{"compound": "CdZn4S5(11-20) slab", "space_group": "P3m1", "method": "HSE06, as a correction to r2SCAN+rVV10", "HSE06-calculated ionization energy (IE) [eV]": 6.32, "hybrid-functional (HSE06) electron affinity at the most stable facet [eV]": 3.73}
{"compound": "SnIrSe", "space_group": "Pbca", "method": "DFT (r2SCAN)", "bulk modulus [GPa]": 133}
{"compound": "Zr3Sb4O12", "space_group": "Ccc2", "method": "DFT (r2SCAN)", "separation between the self-trapped electron level and the bottom of the conduction band [eV]": 2.81, "electron self-trapping energy [eV]": 1.04, "energy gain from electron self-localization on a metal or metalloid atom [eV]": 1.04}
{"compound": "LiAlTe2", "space_group": "I-42d", "method": "HSE06+D3", "enthalpy of formation [eV atom⁻¹]": -0.80}
{"compound": "B3 MgS", "method": "r2SCAN, averaged at 300 K, over all directions", "average hole effective mass [m_e]": 1.58}
{"compound": "Pt5Cu2Si", "space_group": "Pbam", "method": "DFT (r2SCAN)", "density [g/cm^3]": 16.80, "energy relative to the most stable decomposition products [meV atom⁻¹]": 34, "atomisation energy per atom [eV atom⁻¹]": 5.47, "density of states at the Fermi level [per eV per atom]": 0.56}
{"compound": "KCu2NbS4", "space_group": "Ama2", "method": "DFT (r2SCAN)", "shear modulus G [GPa]": 11, "E-modulus [GPa]": 28}
{"compound": "Pb7BiAl16Te32", "space_group": "I422", "method": "HSEsol", "remark": "the magnetic order is undecided", "max. atomic moment [μB]": 0.38, "saturation magnetisation μ_0M_s [T]": 0.01}
{"compound": "Rh2Pt7", "space_group": "P-31m", "method": "DFT (r2SCAN)", "magnetic moment per atom [μB per atom]": 0.55}
{"compound": "Cd2Zn3S5", "space_group": "R3m", "method": "G0W0 with spin-orbit coupling", "theoretical Eg [eV]": 2.68}
{"compound": "In2SeS", "space_group": "P3m1", "method": "an optimally tuned hybrid (PBE-based, with a spin-orbit correction)", "theoretical energy difference ΔEg between the smallest direct and fundamental band gaps using the optimally tuned (OT) hybrid [eV]": 0.92}
{"compound": "CaLa2O2", "space_group": "I4/mmm", "method": "DFT (r2SCAN)", "magnetic moment per atom [μB per atom]": 0.23}